Calculated properties

Li4Sc2TaNbS8 [C2/m]
functional: rev-vdW-DF2
remark: doubtful: it includes the strain energy of another functional's geometry
formation energy per atom: -1.58 eV per atom

Ni-Al-In compound Ni6Al7In2 [R3, No. 146]
functional: DFT-PBEsol
remark: doubtful: it includes the strain energy of another functional's geometry
formation energy per atom: -0.51 eV per atom

tungsten molybdenum telluride (WMoTe4) [Pm, No. 6]
functional: PET-MAD-S 1.6 (machine-learned potential)
remark: doubtful: it includes the strain energy of another functional's geometry
formation energy per atom: -0.18 eV per atom

Sb2Se2Te [R3m, No. 160]
functional: DFT (LDA)
remark: doubtful: it includes the strain energy of another functional's geometry
formation energy per atom: -0.21 eV per atom

zinc-blende ZnS
functional: DFT-PBEsol
formation energy per atom: -0.83 eV per atom
experiment: formation enthalpy = -202.9 kJ/mol (sphalerite, 298 K)

BiSb3STe3Se2 [Cm, No. 8]
functional: PBE+D3
remark: doubtful: it includes the strain energy of another functional's geometry
formation energy per atom: -0.14 eV per atom

Na2SeO4 (sodium selenate) [Fddd, No. 70]
functional: DFT-r2SCAN
formation energy per atom: -1.49 eV per atom
experiment: formation enthalpy = -258 kcal/mol, or -1.6 eV/atom (298 K)

yttrium aluminum nitride (YAl3N4) [Cmmm, No. 65]
functional: PW91
formation energy per atom: -1.39 eV per atom

strontium phosphide (Sr3P4) [Fdd2, No. 43]
functional: MACE-MPA-0 (machine-learned potential)
formation energy per atom: -0.94 eV per atom

SnGeS2Se2 [Pm, No. 6], 2D form, 1 monolayer
functional: vdW-DF-cx
remark: doubtful: it includes the strain energy of another functional's geometry
formation energy per atom: -0.24 eV per atom

Zn4S3Se [Cm]
functional: PW91
remark: doubtful: it includes the strain energy of another functional's geometry
formation energy per atom: -0.80 eV per atom

HgMgZn4S4Se2 [Cm]
functional: DFT-PBE
formation energy per atom: -0.76 eV per atom

MgGeTi2O6 [R3, No. 146]
functional: MACE-MPA-0 (machine-learned potential)
formation energy per atom: -2.68 eV per atom

InGaSe2 [P3m1], sheet, 1 layer
functional: PBE+D3(BJ)
formation energy per atom: -0.43 eV per atom

TiSiO4 (titanium orthosilicate) [P2/c, No. 13]
functional: SevenNet-0 (machine-learned potential)
formation energy per atom: -2.80 eV per atom

ZrCl4 (zirconium tetrachloride) [P2/c, No. 13]
functional: PET-MAD-S 1.6+D3(BJ) (machine-learned potential)
formation energy per atom: -2.16 eV per atom
experiment: formation enthalpy = -980.5 kJ/mol (single crystal, 298 K)